Calculated properties

Within r²SCAN, WNb2Ta2Ti4 (P-1) is found to have a W 5d electron count per atom (filled states) of 5.2 and an E_F-referenced center of mass of the occupied W 5d partial DOS of -1.83 eV.
Within r²SCAN, Al5Ti3 (I4/mmm) is found to have a Ti 3d electron count per atom (filled states) of 3.1, an E_F-referenced center of mass of the occupied Ti 3d partial DOS of -1.58 eV, an Al 3p electron count per atom (filled states) of 2.3 and an E_F-referenced center of mass of the occupied Al 3p partial DOS of -3.58 eV.
Within r²SCAN+rVV10, C12H13NO2 (P2_1) is found to have a C 2p electron count per atom (filled states) of 2.8, an occupied C 2p band center relative to the valence band maximum of -4.44 eV, a H 1s electron count per atom (filled states) of 0.7, an occupied H 1s band center relative to the valence band maximum of -5.10 eV, an O 2p electron count per atom (filled states) of 4.6 and an occupied O 2p band center relative to the valence band maximum of -3.41 eV.
Within r²SCAN+U, Mn2FeTa6O18 (C2/m) is found to have an O 2p electron count per atom (filled states) of 5.0 and an occupied O 2p band center relative to the valence band maximum of -3.98 eV.
Y5Sc4Ga4 (I4/m) was studied in r²SCAN, where its Ga 4p electron count per atom (filled states) equals 2.8 and its E_F-referenced center of mass of the occupied Ga 4p partial DOS equals -1.70 eV.
Within r²SCAN, ZnAuNbTa (Cmm2) is found to have a Zn 3d electron count per atom (filled states) of 9.9 and an E_F-referenced center of mass of the occupied Zn 3d partial DOS of -7.55 eV.
Within r²SCAN, La5Ag5Zn2 (C2/m) is found to have a Zn 3d electron count per atom (filled states) of 9.9 and an E_F-referenced center of mass of the occupied Zn 3d partial DOS of -7.49 eV.
ZnAg2Ba3 (P4/mmm) was studied in r²SCAN, where its Ba 5p electron count per atom (filled states) equals 6.0, its E_F-referenced center of mass of the occupied Ba 5p partial DOS equals -14.29 eV, its Ag 4d electron count per atom (filled states) equals 9.9, its E_F-referenced center of mass of the occupied Ag 4d partial DOS equals -4.84 eV, its Zn 3d electron count per atom (filled states) equals 10 and its E_F-referenced center of mass of the occupied Zn 3d partial DOS equals -7.15 eV.
YSc3As4 (Cmmm) was studied in r²SCAN, where its Y 4d electron count per atom (filled states) equals 2.0, its Sc 3d electron count per atom (filled states) equals 1.7, its As 4s electron count per atom (filled states) equals 1.6, its E_F-referenced center of mass of the occupied As 4s partial DOS equals -10.60 eV, its As 4p electron count per atom (filled states) equals 4.1 and its E_F-referenced center of mass of the occupied As 4p partial DOS equals -2.53 eV.
Nb2AgS4 (P3m1) was studied in r²SCAN+rVV10, where its Ag 4d electron count per atom (filled states) equals 9.8, its E_F-referenced center of mass of the occupied Ag 4d partial DOS equals -4.46 eV, its Nb 4d electron count per atom (filled states) equals 4.1, its S 3p electron count per atom (filled states) equals 4.5 and its E_F-referenced center of mass of the occupied S 3p partial DOS equals -3.66 eV.
Within r²SCAN+rVV10, PbRbIBr2 (P4/mbm) is found to have a Rb 4p electron count per atom (filled states) of 6.0, an occupied Rb 4p band center relative to the valence band maximum of -10.83 eV, a Pb 6s electron count per atom (filled states) of 2.0, an occupied Pb 6s band center relative to the valence band maximum of -7.19 eV, a Pb 6p electron count per atom (filled states) of 1.5 and an I 5p electron count per atom (filled states) of 5.4.
BiIn2Mg4 (Cmcm) was studied in r²SCAN, where its In 5s electron count per atom (filled states) equals 1.5, its E_F-referenced center of mass of the occupied In 5s partial DOS equals -5.35 eV, its In 5p electron count per atom (filled states) equals 2.9, its E_F-referenced center of mass of the occupied In 5p partial DOS equals -2.63 eV, its Bi 6s electron count per atom (filled states) equals 1.9 and its E_F-referenced center of mass of the occupied Bi 6s partial DOS equals -11.07 eV.
Within r²SCAN, K2PbF4 (Pbam) is found to have a K 3p electron count per atom (filled states) of 6.0, an occupied K 3p band center relative to the valence band maximum of -11.30 eV, a Pb 6s electron count per atom (filled states) of 1.9, an occupied Pb 6s band center relative to the valence band maximum of -4.85 eV, a Pb 6p electron count per atom (filled states) of 0.7 and an occupied Pb 6p band center relative to the valence band maximum of -3.29 eV.
Within r²SCAN, Sb5P6O24 (P1) is found to have a Sb 5s electron count per atom (filled states) of 1.4, an occupied Sb 5s band center relative to the valence band maximum of -7.48 eV, a Sb 5p electron count per atom (filled states) of 1.3, an occupied Sb 5p band center relative to the valence band maximum of -6.41 eV, a P 3p electron count per atom (filled states) of 1.0 and an occupied P 3p band center relative to the valence band maximum of -6.86 eV.
Within r²SCAN, Bi2Pt2Pd (R-3m) is found to have a Pd 4d electron count per atom (filled states) of 9.4, an E_F-referenced center of mass of the occupied Pd 4d partial DOS of -2.94 eV, a Pt 5d electron count per atom (filled states) of 9.1, an E_F-referenced center of mass of the occupied Pt 5d partial DOS of -3.16 eV, a Bi 6s electron count per atom (filled states) of 1.8 and an E_F-referenced center of mass of the occupied Bi 6s partial DOS of -11.18 eV.
Within r²SCAN+U, Li2NiSnP2O8 (P2_1/m) is found to have a P 3p electron count per atom (filled states) of 1.1, an occupied P 3p band center relative to the valence band maximum of -6.42 eV, an O 2p electron count per atom (filled states) of 5.1 and an occupied O 2p band center relative to the valence band maximum of -4.23 eV.
LaGdNi4In2 (Pmm2) was studied in r²SCAN, where its In 5p electron count per atom (filled states) equals 2.2 and its E_F-referenced center of mass of the occupied In 5p partial DOS equals -2.59 eV.
Ir5TiSc2B2 (P4/mbm) was studied in r²SCAN, where its Sc 3d electron count per atom (filled states) equals 1.8, its E_F-referenced center of mass of the occupied Sc 3d partial DOS equals -3.33 eV, its Ti 3d electron count per atom (filled states) equals 2.8, its E_F-referenced center of mass of the occupied Ti 3d partial DOS equals -3.21 eV, its Ir 5d electron count per atom (filled states) equals 7.9 and its E_F-referenced center of mass of the occupied Ir 5d partial DOS equals -3.90 eV.
Na2MnPO4F (P2_1/c) was studied in r²SCAN+U, where its F 2p electron count per atom (filled states) equals 5.8 and its occupied F 2p band center relative to the valence band maximum equals -3.98 eV.
Within r²SCAN, high-temperature monoclinic BiPO4 is found to have a Bi 6s electron count per atom (filled states) of 1.9, an occupied Bi 6s band center relative to the valence band maximum of -7.78 eV, a Bi 6p electron count per atom (filled states) of 1.2, an occupied Bi 6p band center relative to the valence band maximum of -4.30 eV, a P 3p electron count per atom (filled states) of 1.0 and an occupied P 3p band center relative to the valence band maximum of -5.04 eV.
Within r²SCAN+rVV10, C13H16O2 (C2) is found to have a C 2p electron count per atom (filled states) of 2.9, an occupied C 2p band center relative to the valence band maximum of -4.51 eV, a H 1s electron count per atom (filled states) of 0.7, an occupied H 1s band center relative to the valence band maximum of -5.07 eV, an O 2p electron count per atom (filled states) of 4.7 and an occupied O 2p band center relative to the valence band maximum of -3.49 eV.
Within r²SCAN+rVV10, C11H13ClF3N3O4S3 (Cc) is found to have a C 2p electron count per atom (filled states) of 2.7, an occupied C 2p band center relative to the valence band maximum of -5.77 eV, a H 1s electron count per atom (filled states) of 0.6, an occupied H 1s band center relative to the valence band maximum of -6.30 eV, an O 2p electron count per atom (filled states) of 4.8 and an occupied O 2p band center relative to the valence band maximum of -3.89 eV.
RbYbBr3 (Pnma) was studied in r²SCAN+rVV10, where its Rb 4p electron count per atom (filled states) equals 6.0, its occupied Rb 4p band center relative to the valence band maximum equals -13.09 eV, its Yb 5d electron count per atom (filled states) equals 1.0, its occupied Yb 5d band center relative to the valence band maximum equals -5.59 eV, its Yb 4f electron count per atom (filled states) equals 14 and its occupied Yb 4f band center relative to the valence band maximum equals -0.07 eV.
Within r²SCAN+rVV10, RbTlMgCl6 (P312) is found to have a Rb 4p electron count per atom (filled states) of 6.0, an occupied Rb 4p band center relative to the valence band maximum of -8.12 eV, a Tl 6s electron count per atom (filled states) of 1.0, an occupied Tl 6s band center relative to the valence band maximum of -5.44 eV, a Tl 6p electron count per atom (filled states) of 1.3 and a Cl 3p electron count per atom (filled states) of 5.6.